First-principles data

Crystal & Symmetry & Case & Functional & Remark & Total spin moment per cell [Bohr magnetons] & Maximum atom-resolved spin moment [Bohr magnetons] \\
\hline
chalcopyrite silver gallium ditelluride & - & Pb-for-Ga substitution, substitution level 1/8 & PBE & doubtful & 0.492 & 0.100 \\
KBa$_3$Ru$_2$O$_9$ (potassium barium ruthenium oxide) & P6$_3$/mmc & neutral O self-interstitial, 30-site supercell & LDA & - & 8 & 1.541 \\